{"compound": "BaIn", "space_group": "No. 2", "method": "DFT (r2SCAN)", "mean atomic volume [Å³ per atom]": 38.5}
{"compound": "wolframite-type scandium tantalate", "method": "evGW0@r2SCAN", "calculated band gap [eV]": 6.42}